Simulation summary

| Compound | Space group | Case | Method | Remark | Isotropic ¹⁷⁷Hf hyperfine coupling a [MHz] | Axial ¹⁷⁷Hf hyperfine coupling b (A∥ = a + 2b) [MHz] |
|---|---|---|---|---|---|---|
| monoclinic HfO2 | P2_1/c | pair made of the lithium interstitial and a lanthanum substitutional on hafnium, charge +1, spin 1/2, about C1 symmetry, nucleus: Hf with 7 O at 2.03 to 2.73 Å and 1 Li at 2.58 Å, 2.73 Å from the atom with the most spin | r2SCAN on HSE06 geometries | the isotropic part lacks core polarization | -11.8 | -0.31 |